gas-phase reaction Te(nPr)Cl → TeCl + nPr by a collision-limit estimate on CCSD(T)//PBE0-D3(BJ) (remark: not checked against measurements; spin-orbit coupling is treated only roughly) -> log10 of an upper bound on the high-pressure rate constant in s⁻¹ (200 °C) -5.8, log10 of an upper bound on the high-pressure rate constant in s⁻¹ (300 °C) -1.6, log10 of an upper bound on the high-pressure rate constant in s⁻¹ (400 °C) 1.4
gas-phase reaction GaH2(OSiMe3) → GaH2 + OSiMe3 by a collision-limit estimate on ωB97M(2)//PBE0-D3(BJ) (remark: not checked against measurements) -> log10 of an upper bound on the high-pressure rate constant in s⁻¹ (200 °C) -33.7, log10 of an upper bound on the high-pressure rate constant in s⁻¹ (300 °C) -24.6, log10 of an upper bound on the high-pressure rate constant in s⁻¹ (400 °C) -18.2
gas-phase reaction GeMe3(NHMe) → GeMe3 + NHMe by a collision-limit estimate on ωB97M(2)//PBE0-D3(BJ) (remark: not checked against measurements) -> log10 of an upper bound on the high-pressure rate constant in s⁻¹ (200 °C) -19.6, log10 of an upper bound on the high-pressure rate constant in s⁻¹ (300 °C) -12.9, log10 of an upper bound on the high-pressure rate constant in s⁻¹ (400 °C) -8.2
gas-phase reaction VPh4 → VPh3 + Ph by a collision-limit estimate on PBE0-D3(BJ) (remark: not checked against measurements) -> log10 of an upper bound on the high-pressure rate constant in s⁻¹ (200 °C) -8.3, log10 of an upper bound on the high-pressure rate constant in s⁻¹ (300 °C) -3.4, log10 of an upper bound on the high-pressure rate constant in s⁻¹ (400 °C) 0.1
gas-phase reaction CuCp(PH3) → CuCp + PH3 by a collision-limit estimate on r2SCAN-D4//PBE0-D3(BJ) (remark: not checked against measurements) -> log10 of an upper bound on the high-pressure rate constant in s⁻¹ (200 °C) -5.6, log10 of an upper bound on the high-pressure rate constant in s⁻¹ (300 °C) -1.5, log10 of an upper bound on the high-pressure rate constant in s⁻¹ (400 °C) 1.4
gas-phase reaction MoCp(CO)2(NO) → MoCp(CO)2 + NO by a collision-limit estimate on ωB97M-V//PBE0-D3(BJ) (remark: not checked against measurements; unsure, as CCSD(T) disagrees; a ground state's spin is unsure) -> log10 of an upper bound on the high-pressure rate constant in s⁻¹ (200 °C) -14.3, log10 of an upper bound on the high-pressure rate constant in s⁻¹ (300 °C) -8.5, log10 of an upper bound on the high-pressure rate constant in s⁻¹ (400 °C) -4.4
gas-phase reaction Ba(OMe)2 → Ba(OMe) + OMe by a collision-limit estimate on PBE0-D3(BJ) (remark: not checked against measurements) -> log10 of an upper bound on the high-pressure rate constant in s⁻¹ (200 °C) -24.1, log10 of an upper bound on the high-pressure rate constant in s⁻¹ (300 °C) -17.0, log10 of an upper bound on the high-pressure rate constant in s⁻¹ (400 °C) -12.1
gas-phase reaction TeH(iBu) → TeH + iBu by a collision-limit estimate on r2SCAN-D4//PBE0-D3(BJ) (remark: not checked against measurements; spin-orbit coupling is treated only roughly) -> log10 of an upper bound on the high-pressure rate constant in s⁻¹ (200 °C) -3.6, log10 of an upper bound on the high-pressure rate constant in s⁻¹ (300 °C) 0.2, log10 of an upper bound on the high-pressure rate constant in s⁻¹ (400 °C) 2.8
gas-phase reaction AlH2Cl → AlH2 + Cl by a collision-limit estimate on ωB97M-V//PBE0-D3(BJ) (remark: not checked against measurements) -> log10 of an upper bound on the high-pressure rate constant in s⁻¹ (200 °C) -39.7, log10 of an upper bound on the high-pressure rate constant in s⁻¹ (300 °C) -29.9, log10 of an upper bound on the high-pressure rate constant in s⁻¹ (400 °C) -23.1
gas-phase reaction BCl2(Me-amd) → BCl2 + Me-amd, Me-amd: N,N'-dimethylacetamidinato by a collision-limit estimate on ωB97M-V//PBE0-D3(BJ) (remark: not checked against measurements) -> log10 of an upper bound on the high-pressure rate constant in s⁻¹ (200 °C) -38.3, log10 of an upper bound on the high-pressure rate constant in s⁻¹ (300 °C) -28.2, log10 of an upper bound on the high-pressure rate constant in s⁻¹ (400 °C) -21.0
gas-phase reaction GaI3 → GaI2 + I by a collision-limit estimate on r2SCAN-D4//PBE0-D3(BJ) (remark: not checked against measurements) -> log10 of an upper bound on the high-pressure rate constant in s⁻¹ (200 °C) -11.2, log10 of an upper bound on the high-pressure rate constant in s⁻¹ (300 °C) -6.2, log10 of an upper bound on the high-pressure rate constant in s⁻¹ (400 °C) -2.7
gas-phase reaction WO2(OtBu)2 → WO2(OtBu) + OtBu by a collision-limit estimate on ωB97M(2)//PBE0-D3(BJ) (remark: not checked against measurements) -> log10 of an upper bound on the high-pressure rate constant in s⁻¹ (200 °C) -30.5, log10 of an upper bound on the high-pressure rate constant in s⁻¹ (300 °C) -21.5, log10 of an upper bound on the high-pressure rate constant in s⁻¹ (400 °C) -15.2
gas-phase reaction SiCl3(OH) → SiCl2(OH) + Cl by a collision-limit estimate on ωB97M(2)//PBE0-D3(BJ) (remark: not checked against measurements) -> log10 of an upper bound on the high-pressure rate constant in s⁻¹ (200 °C) -34.3, log10 of an upper bound on the high-pressure rate constant in s⁻¹ (300 °C) -25.3, log10 of an upper bound on the high-pressure rate constant in s⁻¹ (400 °C) -19.0
gas-phase reaction [GaH2(OEt)]2 → 2 GaH2(OEt) by a collision-limit estimate on PBE0-D3(BJ) (remark: not checked against measurements) -> log10 of an upper bound on the high-pressure rate constant in s⁻¹ (200 °C) -0.3, log10 of an upper bound on the high-pressure rate constant in s⁻¹ (300 °C) 3.2, log10 of an upper bound on the high-pressure rate constant in s⁻¹ (400 °C) 5.7
gas-phase reaction [Hf(NHMe)4]2 → 2 Hf(NHMe)4 by a collision-limit estimate on PBE0-D3(BJ) (remark: not checked against measurements) -> log10 of an upper bound on the high-pressure rate constant in s⁻¹ (200 °C) 5.5, log10 of an upper bound on the high-pressure rate constant in s⁻¹ (300 °C) 8.4, log10 of an upper bound on the high-pressure rate constant in s⁻¹ (400 °C) 10.3
gas-phase reaction TaMe → Ta + Me by a collision-limit estimate on r2SCAN-D4//PBE0-D3(BJ) (remark: not checked against measurements; spin-orbit coupling is treated only roughly) -> log10 of an upper bound on the high-pressure rate constant in s⁻¹ (200 °C) -8.9, log10 of an upper bound on the high-pressure rate constant in s⁻¹ (300 °C) -4.6, log10 of an upper bound on the high-pressure rate constant in s⁻¹ (400 °C) -1.7
the gas-phase reaction Zr(SiH3)(NMe2)3 → Zr(NMe2)3 + SiH3 by a collision-limit estimate on PBE0-D3(BJ) (remark: not checked against measurements) -> log10 of an upper bound on the high-pressure rate constant in s⁻¹ (200 °C) -11.8, log10 of an upper bound on the high-pressure rate constant in s⁻¹ (300 °C) -6.6, log10 of an upper bound on the high-pressure rate constant in s⁻¹ (400 °C) -2.9
the gas-phase reaction Bi(SMe)3 → Bi(SMe)2 + SMe by a collision-limit estimate on CCSD(T)//PBE0-D3(BJ) (remark: not checked against measurements) -> log10 of an upper bound on the high-pressure rate constant in s⁻¹ (200 °C) -4.5, log10 of an upper bound on the high-pressure rate constant in s⁻¹ (300 °C) -0.4, log10 of an upper bound on the high-pressure rate constant in s⁻¹ (400 °C) 2.5
gas-phase reaction GeMe3(NHiPr) → GeMe3 + NHiPr by a collision-limit estimate on CCSD(T)//PBE0-D3(BJ) (remark: not checked against measurements) -> log10 of an upper bound on the high-pressure rate constant in s⁻¹ (200 °C) -19.0, log10 of an upper bound on the high-pressure rate constant in s⁻¹ (300 °C) -12.2, log10 of an upper bound on the high-pressure rate constant in s⁻¹ (400 °C) -7.4
the gas-phase reaction SnF4(thf) → SnF4 + THF, thf: tetrahydrofuran by a collision-limit estimate on ωB97M-V//PBE0-D3(BJ) (remark: not checked against measurements) -> log10 of an upper bound on the high-pressure rate constant in s⁻¹ (200 °C) 6.7, log10 of an upper bound on the high-pressure rate constant in s⁻¹ (300 °C) 8.6, log10 of an upper bound on the high-pressure rate constant in s⁻¹ (400 °C) 10.0
gas-phase reaction [Mg(iPr)2]2 → 2 Mg(iPr)2 by a collision-limit estimate on ωB97M-V//PBE0-D3(BJ) (remark: not checked against measurements) -> log10 of an upper bound on the high-pressure rate constant in s⁻¹ (200 °C) 7.6, log10 of an upper bound on the high-pressure rate constant in s⁻¹ (300 °C) 9.8, log10 of an upper bound on the high-pressure rate constant in s⁻¹ (400 °C) 11.3
gas-phase reaction Ga(NMe2)(OH)2 → Ga(NMe2)(OH) + OH by a collision-limit estimate on ωB97M(2)//PBE0-D3(BJ) (remark: not checked against measurements) -> log10 of an upper bound on the high-pressure rate constant in s⁻¹ (200 °C) -29.6, log10 of an upper bound on the high-pressure rate constant in s⁻¹ (300 °C) -21.3, log10 of an upper bound on the high-pressure rate constant in s⁻¹ (400 °C) -15.4
gas-phase reaction CoCp(cod) → Co(cod) + Cp, cod: 1,5-cyclooctadiene by a collision-limit estimate on ωB97M-V//PBE0-D3(BJ) (remark: not checked against measurements; unsure, as CCSD(T) disagrees; spin-contaminated) -> log10 of an upper bound on the high-pressure rate constant in s⁻¹ (200 °C) -21.3, log10 of an upper bound on the high-pressure rate constant in s⁻¹ (300 °C) -14.0, log10 of an upper bound on the high-pressure rate constant in s⁻¹ (400 °C) -8.8
gas-phase reaction PMe2(OMe) → PMe2 + OMe by a collision-limit estimate on CCSD(T)//PBE0-D3(BJ) (remark: not checked against measurements) -> log10 of an upper bound on the high-pressure rate constant in s⁻¹ (200 °C) -20.4, log10 of an upper bound on the high-pressure rate constant in s⁻¹ (300 °C) -13.6, log10 of an upper bound on the high-pressure rate constant in s⁻¹ (400 °C) -8.9